hybrid DFT (HSE06) gives the (100) surface of Ti3MoC4 (I4/mmm) (10.7 Å film) an E_vac − EF of 3.92 eV. MS2 gives rhombohedral Ba₂Mg₃Ag (R3̄m) a mean density of states in a window of roughly ±0.4 eV centred on EF of 0.860 states/eV per atom. DFT (PBEsol) gives orthorhombic ordered RbNa₂As₀.₅P₀.₅ (Pmm2) a speed of sound (shear waves, polycrystal) of 1.906 km/s and a Debye temperature derived from elastic moduli of 202.5 K. optB86b-vdW gives orthorhombic Ag₂Cu₃Al₈ (Cmmm) a mean density of states in a window of roughly ±0.4 eV centred on EF of 0.258 states/eV per atom. DFT-LDA predicts that a trigonal Pt₂NiCu₉(0001) slab (P3̄m1) (6.3 Å film) has a mean density of states in a window of roughly ±0.2 eV centred on EF of 0.468 states/eV per atom. RS-DDH predicts that tetragonal Be₂SiCN₄ (I4̄) has a calculated bandgap of 5.39 eV. DFT (PBEsol) predicts that a neutral Cd vacancy in LaPdCd (P31m) (27-atom cell, from the pure elements) has a formation enthalpy of 1.61 eV. DFT (r2SCAN) predicts that Ta3NbB4 (Pm-3m) has a calculated bandgap of 0.00 eV. DFT (r2SCAN) predicts that a substitutional Pt impurity at the Ni site in tetragonal HfNi₂Si₂ (I4/mmm) (1 in 10) has a mean density of states in a window of roughly ±0.4 eV centred on EF of 0.513 states/eV per atom. DFT (r2SCAN) gives a hexagonal TaWCN(112̄0) slab (P6̄m2) (5.8 Å film) a mean density of states in a window of roughly ±0.2 eV centred on EF of 0.545 states/eV per atom. r2SCAN+rVV10 gives a substitutional Pt impurity at the Rh site in cubic IrRhZnAl (F4̄3m) (1 in 8) (remark: doubtful) a ΔE_sub of -0.22 eV. DFT (r2SCAN) gives a thin film exposing the (100) face of RuRh₈ (about 8 Å thick ({110} on the underlying cubic axes), with Ni for the outermost Rh) a magnetization M of 0.45 μB per atom. DFT (r2SCAN) gives tetragonal WMo₂Ga (P4₂/mmc) an atomic volume of 15.1 Å3/atom. hybrid DFT (HSE06) predicts that a tetragonal Zr₈Au(100) slab (I4/mmm) (4.8 Å film) has a mean density of states in a window of roughly ±0.2 eV centred on EF of 0.987 states/eV per atom. hybrid DFT (HSE06) gives a substitutional Cd impurity at the Cu site in monoclinic PtCuZn₃ (C2/c) (1 in 6) a mean density of states in a window of roughly ±0.4 eV centred on EF of 0.232 states/eV per atom. DD-r2SCANH predicts that K4Ba4Hg4BiSb3 (P-43m) (remark: doubtful: the k-points may have missed a band edge, or a crossing of bands) has a calculated bandgap of 1.38 eV. HSE12s+SOC predicts that an orthorhombic LaNi₂Al₅(010) slab (Immm) (10.5 Å film) has a mean density of states in a window of roughly ±0.2 eV centred on EF of 0.336 states/eV per atom. DFT (r2SCAN) gives a monoclinic TaRuSi(010) slab (P2₁/m) (3.7 Å film) an E_vac − EF of 4.48 eV. rVV10 predicts that monoclinic CaMnCl₄ (P2/m) has a Voigt–Reuss–Hill shear modulus of 10.91 GPa, an E_VRH of 28.09 GPa, a largest on-site spin moment of 4.499 μ_B and an isotropic Poisson ratio (VRH) of 0.288. DFT-LDA predicts that a neutral Nb interstitial in monoclinic ScAlNb₂O₈ (Cm) (36-atom cell) (remark: doubtful: the moment doesn't fit the electron count, so bands are partly filled on this k-mesh) has a total magnetization of the cell of 0.604 μ_B and a largest on-site spin moment of 0.216 μ_B. optPBE-vdW gives an orthorhombic ZrCoGe(010) slab (Pnma) (9.7 Å film) (remark: doubtful: it includes the strain energy of another functional's geometry) a specific surface energy of 2.13 J/m2. LAK predicts that a neutral O monovacancy in tetragonal CaTeO₄ (I4₁/a) (24-atom cell, from the pure elements) (remark: doubtful: it includes the strain energy of another functional's geometry) has a formation enthalpy of 1.51 eV. rVV10 predicts that a neutral Pu vacancy in PuI3 (Cmcm) (24-atom cell) (remark: doubtful) has a mean density of states in a window of roughly ±0.4 eV centred on EF of 1.273 states/eV per atom and a degree of spin polarisation around EF of 81.59 %. hybrid DFT (HSE06) gives a neutral Se-on-Cu antisite in cubic CuMn₂Se₄ (Fd3̄m) (28-atom cell) a total magnetization of the cell of 29 μ_B and a largest on-site spin moment of 4.164 μ_B. DFT (r2SCAN) predicts that a neutral Co monovacancy (next to 2 Al and 10 Co) in hexagonal Co₅Al (P6̄2m) (36-atom cell) has a mean density of states in a window of roughly ±0.4 eV centred on EF of 0.818 states/eV per atom, a degree of spin polarisation around EF of -61.78 %, a total magnetization of the cell of 47.92 μ_B and a largest on-site spin moment of 1.859 μ_B. DFT (PBEsol) predicts that a tetragonal SrAgCu(100) slab (I4̄m2) (6.4 Å film) has an E_vac − EF of 3.43 eV. TM gives a neutral Ni-on-Cu antisite in tetragonal TiNi₂Cu (P4/mmm) (32-atom cell, from the pure elements) (remark: doubtful: it includes the strain energy of another functional's geometry) a formation enthalpy of -0.07 eV. DFT-LDA gives a substitutional Ge impurity at the B site (site 1 of 6) in orthorhombic B₈N₃P₄As (Pmm2) (1 in 32) a total magnetization of the cell of 0.925 μ_B and a largest on-site spin moment of 0.396 μ_B. WC predicts that L10 PtHg has a mean density of states in a window of roughly ±0.2 eV centred on EF of 0.271 states/eV per atom and an average Fermi velocity of 10.38 10⁵ m/s. DFT (r2SCAN) predicts that monoclinic Zr₄Zn₂S (C2/m) has a ΔEf of -0.71 eV/atom. DFT (r2SCAN) predicts that a triclinic H₂PbAlO₂F₃(010) slab (P1̄) (11.6 Å film) has an EA of 2.55 eV. hybrid DFT (HSE06) predicts that a substitutional Li impurity at the Mg site in hexagonal Mg₂Ga (P6₃/mmc) (1 in 36) has a mean density of states in a window of roughly ±0.4 eV centred on EF of 0.362 states/eV per atom.